| Compound | Space group | Method | Bulk modulus [GPa] |
|---|---|---|---|
| Sn5AlNa | Cmc21 | r2SCAN+rVV10 | 39 |
| P2S3 | C2 | r2SCAN+rVV10 | 20 |